{"formula": "YCr", "sg": "P4/nmm, #129", "xc": "r²SCAN", "computed band gap E_g [eV]": 0.0}
{"formula": "Cu5MnGa6O13", "sg": "P-6m2", "xc": "r2SCAN+U", "ΔE_f [eV per atom]": -1.6}
{"formula": "Ce2MnSe4", "sg": "P21, #4", "xc": "r²SCAN", "computed band gap E_g [eV]": 0.9}
{"formula": "ZrTi2C", "sg": "I4/mmm, #139", "xc": "r²SCAN", "density [g/cc]": 5.21, "E_hull (compound itself excluded from the hull) [meV/atom]": 119, "cohesive energy (E_coh) [eV per atom]": 6.11, "electronic density of states at the Fermi level N(E_F) [per eV per atom]": 1.24}
{"formula": "MnP-type tungsten monophosphide", "xc": "r2SCAN+rVV10", "ΔE_f [eV per atom]": -0.4}
{"formula": "PbSn6GeS8", "sg": "R3, #146", "xc": "r2SCAN+rVV10", "bulk modulus K [GPa]": 24}
{"formula": "CrMo2O6", "sg": "P42/mnm, #136", "xc": "HSE", "volume per atom [Å3/atom]": 10}
{"formula": "Pd5Te3", "sg": "C2221, #20", "xc": "r2SCAN+rVV10", "volume per atom [Å3/atom]": 21}
{"formula": "Ni3GeS5", "sg": "P21", "xc": "r2SCAN+rVV10", "density [g/cc]": 4.48, "E_hull (compound itself excluded from the hull) [meV/atom]": 52, "cohesive energy (E_coh) [eV per atom]": 4.22}
{"formula": "Fe3Ni3Sb4", "sg": "C2/m, #12", "xc": "r2SCAN+rVV10", "density [g/cc]": 8.64, "E_hull (compound itself excluded from the hull) [meV/atom]": 34, "cohesive energy (E_coh) [eV per atom]": 4.21, "electronic density of states at the Fermi level N(E_F) [per eV per atom]": 0.46}
{"formula": "ScCoNi3As4", "sg": "P63/mmc", "xc": "r2SCAN+rVV10", "net magnetic moment μ [μB per atom]": 0.0}
{"formula": "Zr5C4Sb", "sg": "P63/mmc", "xc": "GGA-PBEsol", "bulk modulus K [GPa]": 190}
{"formula": "Sn2BiF", "sg": "P21/m, #11", "xc": "r2SCAN+rVV10", "volume per atom [Å3/atom]": 27}
{"formula": "Sn3VO5", "sg": "P21/c, #14", "xc": "r2SCAN+U+rVV10", "lowest energy among non-FM spin configurations, referenced to FM [meV per magnetic atom]": -19}
{"formula": "Co3MnSe4", "sg": "Cm, #8", "xc": "r2SCAN+rVV10", "largest local moment [Bohr magnetons]": 4.29, "net magnetization [T]": 0.14}
{"formula": "VP (vanadium monophosphide)", "sg": "I41md, #109", "case": "(1 0 2) surface", "xc": "r²SCAN", "surface energy γ [J m⁻²]": 2.2}
{"formula": "Sb2SiSe5", "sg": "P21/c, #14", "xc": "HSE06+D3", "ΔE_f [eV per atom]": -0.3}
{"formula": "Y2CoSnO6", "sg": "R-3m", "xc": "r2SCAN+U+rVV10", "largest local moment [Bohr magnetons]": 2.38, "net magnetization [T]": 0.00, "lowest energy among non-FM spin configurations, referenced to FM [meV per magnetic atom]": -5}
{"formula": "Cu2BeO4", "sg": "Pnma, #62", "xc": "r²SCAN", "largest local moment [Bohr magnetons]": 0.98, "net magnetization [T]": 0.00, "lowest energy among non-FM spin configurations, referenced to FM [meV per magnetic atom]": -66}
{"formula": "MnInSi", "sg": "P21, #4", "xc": "r²SCAN", "remark": "the magnetic order is undecided", "net magnetic moment μ [μB per atom]": 0.7}
{"formula": "Ti2VMoTe5", "sg": "I4mm, #107", "xc": "r2SCAN+rVV10", "volume per atom [Å3/atom]": 23}
{"formula": "RbNiO2", "sg": "Cmce", "xc": "r²SCAN", "volume per atom [Å3/atom]": 17}
{"formula": "Mn2VTe5", "sg": "C2/m, #12", "xc": "r2SCAN+rVV10", "largest local moment [Bohr magnetons]": 3.91, "net magnetization [T]": 0.50, "absolute DOS spin polarization at E_F [%]": 80, "lowest energy among non-FM spin configurations, referenced to FM [meV per magnetic atom]": 46}
{"formula": "W2RhZn", "sg": "P4/nmm, #129", "xc": "r²SCAN", "density [g/cc]": 15.15, "E_hull (compound itself excluded from the hull) [meV/atom]": 275, "cohesive energy (E_coh) [eV per atom]": 5.68, "electronic density of states at the Fermi level N(E_F) [per eV per atom]": 0.69}